PBE+D3(BJ) predicts that WMoS4 (space group P-6m2) (+1.5% biaxial strain in the (0001) plane, other dimensions held) (remark: without LO-TO splitting) has a highest zone-center phonon of 459 cm-1.